DFT results

Formula; Space group; System; Functional; Result
scheelite-type lutetium orthovanadate; I4₁/a, tetragonal; (110) biaxial strain, ε∥ = +2.4%, ε⊥ = 0; DFT-PBEsol; "lowest zone-centre optic mode frequency (negative when imaginary) 94.44 cm-1; mean electronic dielectric constant ε∞ 5.186; polarization-averaged long-wavelength refractive index 2.277"
CoAsS; Pmn21; +3.6% shear strain between [010] and [001]; DFT-PBEsol; lowest zone-centre optic mode frequency (negative when imaginary) 155.9 cm-1
In3Al2NSb4; R3m; -; DFT-PBEsol; lowest zone-centre optic mode frequency (negative when imaginary) 24.46 cm-1
ruthenium metal (Ru); Pm3̄n, cubic; -; HSE12; lowest zone-centre optic mode frequency (negative when imaginary) 70.51 cm-1